Simulation summary

Hf2B3 [Cmcm, No. 63] was studied in the Boltzmann equation for a metal (r2SCAN, scaled by Ziman's formula, with PBEsol's spin-orbit correction), where its phonon-limited resistivity at 77 K from the Ziman formula (r2SCAN, including any spin-orbit correction) equals 1.49 uOhm cm.